First-principles data

| Crystal | Case | Method | Remark | Result |
|---|---|---|---|---|
| Al2SiO5 layer on the (0001) surface of GaN | Ga atom (bonded to 1 O at 1.91 Å and 3 N at 1.92 to 1.96 Å; bonded to the added O; 1.6 Å into the GaN from the interface at the N face (000-1) of GaN) at an N dangling bond (backed by three Ga) with O in place of the N (charge 0; 1.2 Å into the GaN from the interface at the N face (000-1) of GaN) in a stack | PBEsol ΔSCF on HSE06 geometries | atoms' shifts narrowly missed their lab check; one small model of the interface | core-level Ga 2p binding-energy shift (relative to the same atom without the defect) 0.17 eV; initial-state part of the Ga 2p shift (relative to the same atom without the defect) 0.07 eV; final-state (screening) part of the Ga 2p shift (relative to the same atom without the defect) 0.10 eV |
| the aqueous cleavage of the Hf-O bond of Hf(OH)3-OTi(OH)3 (a cluster model of doped or mixed HfO2) by H3PO4 | 3 further explicit waters, etchant at 1 mol/L, a path on which the metal first binds the new group | r2SCAN-D4/SMD//B3LYP-D4 | this method missed its lab check; includes the metal's uptake of water; the metal may hold too few waters; forms with a further bridge, which can be much lower, were left out | Gibbs energy of the product complex relative to the separated reactants (25 °C) -82.2 kJ/mol |
| hydroxylated m-HfO2(-111) with terminal and bridging OH coverages of 2.3 and 2.3 nm⁻² | Cl atom (bonded to Nb, and to Hf of the surface; Cl-Nb 2.58 Å, Cl-surface Hf 2.81 Å) of intact adsorbed NbCl5, coverage 0.76 per nm² | r2SCAN on r2SCAN+rVV10 geometries | a bond of the surface opens | Bader charge of Cl (ground state) -0.67 e; Bader charge of Cl (with the core hole, counting its charge) 0.01 e; adsorbate's gain of Bader electrons with the core hole (which overstates the charge transfer) 0.16 |
| AlN(0001), with OH on three in four of the top Al atoms and H2O on the rest | C atom (in C2H3O2; bonded to 2 O and C) of reacted acetic acid (split into C2H3O2 (on Al) and H (on O)), coverage 1.00 per nm² | r2SCAN ΔSCF on r2SCAN+rVV10 geometries | not checked against measurements; the slab has an unscreened polarization field; the surface is metastable, as it has a lower form; other products may be lower | initial-state part of the C 1s shift (relative to C bonded to 2 O and C in gaseous AcOH) 0.46 eV |
| amorphous InGaZnO4 of low density (4.75 g/cm³) | H atom (neighbours Zn at 1.88 Å (which has 4 O), In at 1.89 Å (4 O); nearest O at 2.73 and 3.15 Å) at two interstitial H from a split H2 (charge 0; as one H on metal and a hydroxyl; the metals nearest to either H are Zn at 1.9 Å, In at 1.9 Å, Ga at 2.4 Å, In at 2.5 Å and Zn at 3.2 Å) | LAK on r2SCAN geometries | such values missed their lab check, which had only other elements; a learned potential made the glass | quadrupole coupling C_Q of ²H 0.050 MHz; field-gradient asymmetry η 0.22 |
| amorphous GeSe | one H2O molecule, at one cell's bottleneck, centred 1.66 Å from the nearest atom of the undisturbed glass, closest contact H to Se 2.19 Å | PBE0-D3(BJ) on r2SCAN+rVV10 geometries | not checked against measurements; a learned potential made the glass; a lower path may be missing | barrier to permeation (highest point of the easiest path through the glass, relative to the free gas) 0.84 eV; barrier to diffusion (highest point of the easiest path through the glass, relative to the lowest site) 1.33 eV |
| Sc-substituted polar orthorhombic ZrO2 with Sc on 12.5% of cation sites and 3.12% of the O sites vacant to compensate it | (111) film at 0% biaxial strain, one quasi-random Zr28Sc4O62 cell, single domain, axis 1 the long one and 3 along the polarization as counted from fluorite | r2SCAN+rVV10 | the polar phase is strongly distorted; functionals disagree widely | clamped-ion piezoelectric constant e33 0.51 C/m²; internal-strain part of the piezoelectric constant e33 -0.64 C/m² |
| amorphous SiO2 film surface carrying 4.1 fluorine atoms per nm² | ligand transfer F* + Al(C2H5)3 → C2H5* + AlF(C2H5)2, which hands C2H5 to a top Si atom (originally bonded to 3 O and 1 F), 1.45 nm² cell | r2SCAN+rVV10 | one patch of a glass that a learned potential made; the surface is metastable, as it has a lower form | C-Si distance at the transition state (a bond that the reaction forms) 2.42 Å; Al-F distance at the transition state (a bond that the reaction forms) 1.91 Å; Al-C distance at the transition state (a bond that the reaction breaks) 2.05 Å; F-Si distance at the transition state (a bond that the reaction breaks) 1.70 Å; lower bound on the transition state's imaginary frequency 118 cm-1 |
| Si(110), with one H on each top Si atom | etch step Br2(g) → Br (held as an anion, near the surface but with no covalent bond to it) + Br (on a further Si and its neighbour Si), with the surface's Si-Si parted (the first reaction of Br2 near the Si-Si chain bond of (*Si)(*SiH)2SiBr), 1.25 nm² cell | transition-state theory on RPBE//r2SCAN+rVV10 | r2SCAN+rVV10 missed its lab check on barriers; a lower path may exist; another bond may react more easily | log10 of the rate of crossing the barrier in s⁻¹ (from the gas at 1 Torr, per free site, 25 °C) -14.1; log10 of the rate of crossing the barrier in s⁻¹ (from the gas at 1 Torr, per free site, 250 °C) -7.1; log10 of the rate of crossing the barrier in s⁻¹ (from the gas at 1 Torr, per free site, 600 °C) -3.3 |
| O interstitial in 1:4:1 (In:Ga:Zn) amorphous In-Ga-Zn oxide | mean over sites | HISS | a learned potential made the glass; not checked against measurements; it may sooner change its charge at most sites; a lower hop is often missed | lowest single-hop barrier (charge 0, the O-O bond passes to another pair of O) 1.73 eV |
| substitutional hydrogen on an oxygen site, H_O, in amorphous indium silicon zinc oxide (In:Si:Zn = 3:1:2) | charge +1, with H bonded to In at 1.83 Å, In at 1.87 Å, and 2.33 Å from the nearest O | r²SCAN | a learned potential made the glass; this method's wavenumbers just missed their lab check | highest harmonic wavenumber of H 1555 cm-1; Bader charge of H -0.39 e |
| InAs (110) surface, no adsorbates | etch step SF4(g) → 2 F (each on 1 In) + SF2 (on 1 As) (SF4 breaking its S-F bond), 1.57 nm² cell | transition-state theory on ωB97M-V//r2SCAN+rVV10 | not checked against measurements; the saddle may be that of another motion | log10 of the rate of crossing the barrier in s⁻¹ (from the gas at 1 Torr, per free site, 25 °C) 4.7; log10 of the rate of crossing the barrier in s⁻¹ (from the gas at 1 Torr, per free site, 250 °C) 3.0; log10 of the rate of crossing the barrier in s⁻¹ (from the gas at 1 Torr, per free site, 600 °C) 2.4; log10 of the rate constant of crossing the barrier in s⁻¹ (from the start of the path, 25 °C) 9.3; log10 of the rate constant of crossing the barrier in s⁻¹ (from the start of the path, 250 °C) 10.6; log10 of the rate constant of crossing the barrier in s⁻¹ (from the start of the path, 600 °C) 11.3 |
| LaF3(0001) | ligand transfer F* + SnCl4 → Cl* + SnFCl3, which hands Cl to a top La atom (originally bonded to 9 F), 1.33 nm² cell | r2SCAN+rVV10 | - | length of the new Cl-La bond in the product 2.92 Å |
| amorphous ZrF4 | reaction Zr(acac)3* + F* + Sn(acac)2(g) → Zr(acac)4* + SnF(acac)(g) at a top Zr atom (originally bonded to 6 F), 1.39 nm² cell | r2SCAN+rVV10 | not checked against measurements; a state may be metastable; crowded by its periodic images; one site of one small amorphous model | reaction energy of the ligand's uptake 0.73 eV |
| gaseous MoH2 | name: molybdenum dihydride | binary-encounter-Bethe (BEB) theory on G0W0 levels//ωB97X-D3(BJ) | not checked against measurements | peak total electron-impact ionization cross section 7.75 Å²; electron energy at the peak of the ionization cross section 60 eV |
| Co(CH2CHCH2)(CO)3 adsorbate on Si-terminated CoSi2(111) bearing 8.1 Cl atoms nm⁻² | 1.49 nm² cell | optB88-vdW//rev-vdW-DF2 | the same calculation in rev-vdW-DF2 missed its lab check on clean surfaces; the surface itself rearranges | adsorption energy (negative if bound) -0.59 eV; change in adsorption energy from the clean surface (positive if weaker) 0.10 eV |